DFT results

Task: estimate the HSE06 result for a substitutionally disordered alloy of CdSn0.633Si0.367P2 in I-42d.
Answer: calculated band gap bowing parameter 0.65 eV

Q: What does HSE06 give for a substitutionally disordered alloy of Cd0.25Mg0.75SiAs2 in I-42d?
A: The calculated band gap bowing parameter is 0.05 eV.

Task: estimate the HSE06 result for a substitutionally disordered alloy of SnSe0.1Te0.9 in Pnma.
Answer: calculated band gap bowing parameter -0.23 eV